DFT results

Within DD-PBE0, interstitial molecular O2 in amorphous In2O3 (site bordering a void, molecular O2 with S = 1 for q = 0, O–In bond length 2.50 Å, other O without metal bonds) (remark: a learned potential made the glass; not checked against measurements, and a related check on crystals missed; one site in one model; includes a lasting rearrangement of the glass) is found to have an effective two-electron correlation energy (U_eff) of 0.93 eV.
Within TASK, an N vacancy near the interface of SiO2 on Si3N4 (3-coordinated site (all Si) in amorphous Si3N4, 3.6 Å away from interface 2) (remark: one site in one model; the same calculation in HSE06 missed its lab check) is found to have a U_eff = E(q+1) + E(q−1) − 2E(q) at q = -1 of 0.87 eV.
interstitial hydrogen near the interfaces of Si3N4 with the two polar faces of GaN (Si3N4 side of interface 2 between N-polar GaN(000-1) and amorphous Si3N4, depth 1.8 Å, coordinated by 1 N in the +1 charge state and 1 Si in the -1 state) was studied in r²SCAN (remark: one site in one model; the H stays a proton, with its electrons on the stack's own atoms; its depth differs with its charge; the same calculation in HSE06 missed its lab check), where its U_eff = E(q+1) + E(q−1) − 2E(q) at q = 0 equals -0.88 eV.
Within HSE06, interstitial O2 in an amorphous In–Ga–Zn oxide with atomic ratio In:Ga:Zn = 1:3:2 (averaged over sites bordering voids) (remark: a learned potential made the glass; not checked against measurements, and a related check on crystals missed) is found to have an effective two-electron correlation energy (U_eff) of 0.12 eV.
a substitutional nitrogen impurity (N_O) in amorphous In-Ga-Zn-O of composition In:Ga:Zn = 4:2:3 (oxygen site, original nearest neighbors: Zn 1.94 Å, In 2.12 Å, In 2.24 Å, In 2.28 Å) was studied in HSE06 (relaxed in HSE06) (remark: a learned potential made the glass; not checked against measurements, and a related check on crystals missed; one site in one model), where its effective two-electron correlation energy (U_eff) equals -0.35 eV.
Within r²SCAN, a substitutional nitrogen impurity (N_O) in amorphous In-Ga-Zn-O of composition In:Ga:Zn = 3:2:1 (at an O site with original Ga–O bonds of 1.98 and 2.11 Å and In–O bonds of 2.12 and 2.19 Å) (remark: a learned potential made the glass; not checked against measurements, and a related check on crystals missed; a single hole may be bound too weakly; one site in one model) is found to have an effective two-electron correlation energy (U_eff) of 0.38 eV.
Within HSE06, near-interfacial V_O in an amorphous HfO2/Al2O3 bilayer, both layers amorphous (4-coordinated site (all Hf) in amorphous HfO2, 5.2 Å away from interface 2) (remark: one site in one model; this method missed its lab check) is found to have a U_eff = E(q+1) + E(q−1) − 2E(q) at q = 0 of 1.12 eV and a U_eff = E(q+1) + E(q−1) − 2E(q) at q = -1 of 0.31 eV.
a substitutional nitrogen impurity (N_O) in amorphous In-Ga-Zn-O of composition In:Ga:Zn = 4:1:1 (O site, first-shell In at 2.12, 2.15, 2.17 and 2.20 Å in the undefected cell) was studied in HSE06 (remark: a learned potential made the glass; not checked against measurements, and a related check on crystals missed; a single hole may be bound too weakly; one site in one model), where its effective two-electron correlation energy (U_eff) equals -0.65 eV.
Within DD-PBE0, one N atom replacing one O atom in amorphous In-Zn oxide (In:Zn atomic ratio 2:1) (at an O site with original Zn–O bonds of 2.07 and 2.10 Å and In–O bonds of 2.17 and 2.32 Å) (remark: a learned potential made the glass; not checked against measurements, and a related check on crystals missed; a single hole may be bound too weakly; one site in one model) is found to have an effective two-electron correlation energy (U_eff) of -0.01 eV.
a substitutional nitrogen impurity (N_O) in amorphous In-Ga-Zn-O of composition In:Ga:Zn = 1:2:1 (on a threefold-coordinated O site with Ga (1.82, 1.90 Å) and In (2.20 Å) neighbors in the pristine host) was studied in HSE06 (remark: a learned potential made the glass; not checked against measurements, and a related check on crystals missed; a single hole may be bound too weakly; one site in one model), where its effective two-electron correlation energy (U_eff) equals -0.10 eV.
a Ge dangling bond back-bonded to three Ge atoms near the GeO2/Ge(001) interface (model 2) (d_int = 2.3 Å (in Ge, from interface #1)) was studied in TASK (remark: one site in one model; the same calculation in HSE06 failed its lab check on Si and SiC), where its U_eff = E(q+1) + E(q−1) − 2E(q) at q = 0 equals 0.37 eV.
Within HSE06 (relaxed in HSE06), a substitutional nitrogen impurity (N_O) in amorphous In-Ga-Zn-O of composition In:Ga:Zn = 1:1:4 (on a threefold-coordinated O site with Zn (1.90, 1.91 Å) and In (2.07 Å) neighbors in the pristine host) (remark: a learned potential made the glass; not checked against measurements, and a related check on crystals missed; one site in one model; may include the glass's own relaxation; includes a lasting rearrangement of the glass) is found to have an effective two-electron correlation energy (U_eff) of 0.49 eV.
oxygen interstitial defect in a-Ga-Zn-O, Ga/Zn = 1/1 (peroxide site, bond lengths at q = 0: O(1)–Ga 1.91 Å, O(1)–Zn 2.00 Å, O(2)–Ga 1.89 Å, O(2)–Zn 2.32 Å) was studied in HSE06 (relaxed in HSE06) (remark: a learned potential made the glass; not checked against measurements, and a related check on crystals missed; one site in one model; a lower form of another sort isn't counted), where its effective two-electron correlation energy (U_eff) equals -1.13 eV.
threefold-coordinated Si atom bonded to two N and one O, close to the Si2N2O/Si(001) interface (3.5 angstroms inside the Si2N2O (amorphous) from interface 1) was studied in HISS (remark: one site in one model; the same calculation in HSE06 missed its lab check), where its U_eff = E(q+1) + E(q−1) − 2E(q) at q = 0 equals 2.04 eV.
Within HSE06, self-trapped holes (peroxide, charge state +2) in amorphous Ga-Zn-O (Ga:Zn = 2:1) (within a few Å of a VBM O site, initial bond lengths: O–Ga 1.85 Å, O–Zn 1.91 and 1.94 Å) (remark: a learned potential made the glass; not checked against measurements, and a related check on crystals missed; a single hole may be bound too weakly; one site in one model) is found to have an effective two-electron correlation energy (U_eff) of -0.78 eV.
Within TASK, Si on C's site near the interface of SiO2 on the polar faces of 4H-SiC (1.1 Å into the 4H-SiC from interface 1, the Si face, (0001), of 4H-SiC against SiO2, at a site bonded to 4 Si) (remark: one site in one model; the same calculation in HSE06 missed its lab check) is found to have a U_eff = E(q+1) + E(q−1) − 2E(q) at q = +1 of 0.62 eV.